{"formula": "P on the Ni site at the (101) twin boundary in MnP-type NiSi", "case": "substituting on the most open Ni site, one solute atom per 1.01 nm²", "xc": "DFT-r2SCAN", "remark": "not checked against measurements; the solute relaxes over 1 Å off that site", "impurity segregation energy with respect to a substitutional lattice site in bulk NiSi (negative if bound) [eV]": -1.97}